First-principles data

We ran PBEsol on HSE06 geometries on Mg incorporated on the Ga sublattice adjacent to Mn incorporated on the Ga sublattice in hexagonal GaN (Q = 0, S = 3/2, point group ~Cs) and found that its N↑ − N↓ summed over all Ga atoms is 0.14 electrons, its N↑ − N↓ summed over all Mg atoms is 0.01 electrons, its N↑ − N↓ summed over all Mn atoms is 2.68 electrons and its N↑ − N↓ summed over all N atoms is 0.17 electrons.

When Rh incorporated on the Ga sublattice in InGaZnO₄ (P2/m) (Ga/Zn order: rows, defect charge: -1, electron spin S: 1/2, approx. point group: Cs) is calculated with HSE06, the N↑ − N↓ summed over all Ga atoms is 0.00 electrons, the N↑ − N↓ summed over all In atoms is 0.00 electrons, the N↑ − N↓ summed over all O atoms is 0.15 electrons, the N↑ − N↓ summed over all Rh atoms is 0.81 electrons and the N↑ − N↓ summed over all Zn atoms is 0.03 electrons.